Simulation summary

Crystal & Space group & Case & Method & Remark & Result & experimental value \\
\hline
Hf1 O6 Pb2 Ti1 & P4mm & $\mathrm{Ga_{Pb}}$ defect, site fraction 1/6 & GGA-PBE & - & cell parameter a 5.659 Å; cell parameter along the c axis 4.363 Å; ⟨d$_{NN}$⟩ (dopant site, 8-fold coordination) 2.615 Å; per-atom volume change ΔV/V$_0$ -0.432 % & - \\
NaTl-type LiCd & Fd-3m & (111) surface, 3.9 Å film & GGA-PBEsol & - & mean density of states in a window of roughly ±0.2 eV centred on E$_F$ 0.527 states/eV per atom & - \\
Ga1 Lu1 O3 & Cm & neutral $\mathrm{Vac_{Lu}}$ defect (6-fold site), 30 atoms per supercell, pure elements as reference & GGA-PBEsol & - & ΔE$_f$ 10.87 eV & - \\
HgZnS2 & P3m1 & - & r²SCAN & - & computed maximum gap around the Fermi energy 0.723 eV; computed energy gap between occupied and unoccupied states 0.723 eV & - \\
Al1 As1 Ga1 P1 & I2$_1$2$_1$2$_1$ & $\mathrm{Te_{As}}$ defect, site fraction 1/8 & GGA-PBE & - & computed maximum gap around the Fermi energy 1.265 eV; computed energy gap between occupied and unoccupied states 0.000 eV & - \\
Li4Mg8Ga3Ag & Pm-3m & - & GGA-PBE & - & mass density 3.007 g/cm3; ⟨d$_{NN}$⟩ 2.869 Å; cell parameter a 6.677 Å; average nearest-neighbor distance around Ag (CN = 8) 2.846 Å; average nearest-neighbor distance around Ga (CN = 8) 2.907 Å & - \\
antiferrodistortive SrTiO$_3$ & - & - & GGA-PBE & - & cell parameter a 5.564 Å; cell parameter along the c axis 7.904 Å; mass density 4.980 g/cm3; ⟨d$_{NN}$⟩ 2.114 Å; minimum interatomic distance 1.974 Å & a = 5.51, c = 7.798 Å (tetragonal, below 105 K); SrTiO3 (isometric, Pm-3m): density = 5.13 g/cm³ (single crystal) \\
ordered PtGe$_{0.5}$Si$_{0.5}$ & - & thin film exposing the (100) face, approximately 10 Å in thickness, {110}-oriented in the parent tetragonal frame, titanium in place of the outermost germanium & GGA-PBEsol & - & mean density of states in a window of roughly ±0.2 eV centred on E$_F$ 0.470 states/eV per atom & - \\
Ga1 In2 N3 & Cmc2$_1$ & - & PET-OMat-S (machine-learned potential) & - & Hill-averaged shear modulus G$_H$ 65.20 GPa; aggregate Young's modulus Y (VRH) 167.7 GPa & - \\
Y$_2$Si$_3$N$_4$O$_3$ melilite (100) surface & - & 3.8 Å thick layer & GGA-PBEsol & - & ionization potential (IP) 5.04 eV & - \\
LuIn2GaO6 & R3 & Cl substituting for O (site 1 of 2), 1 in 24 & SevenNet-l3i5 (machine-learned potential) & - & substitutional energy 2.75 eV & - \\
BeZnSTe & Cm & (010) surface, 3.9 Å film & LDA & - & electron affinity χ 2.85 eV & - \\
ordered W$_{0.5}$Mo$_{0.5}$ (010) surface & Pmm2 & 20.0 Å thick layer & GGA-PBE & - & mean density of states in a window of roughly ±0.2 eV centred on E$_F$ 0.636 states/eV per atom & - \\
Heusler TiFe2Sn & Fm-3m & (110) surface, 4.2 Å film & GGA-PBEsol & doubtful & surface energy γ 2.00 J/m^2 & - \\
Mg1 S2 Sn1 & P4/mmm & - & GGA-PBE & - & volume 21.8 Å3/atom & - \\
CdHfO3 & R32 & - & GGA-PBE & - & Hill-averaged shear modulus G$_H$ 41.15 GPa; aggregate Young's modulus Y (VRH) 112.3 GPa; c$_{11}$ 218.4 GPa; c$_{12}$ 131.7 GPa; c$_{13}$ 89.40 GPa; c$_{33}$ 199.6 GPa & - \\